Within LAK on r2SCAN geometries, an O atom (bonded to 2 In and 1 Ga; to 1 In and 2 Ga without the defect; 1.87 Å from the defect) at an O vacancy (charge +2; the missing O was bonded to 3 In and 1 Ga; nearest metals In at 2.2 Å, Ga at 2.2 Å, In at 2.4 Å, In at 2.9 Å and Zn at 3.5 Å) in amorphous InGaZnO4 (remark: such values missed their lab check; a learned potential made the glass) is found to have a NQCC C_Q for ¹⁷O of 4.24 MHz.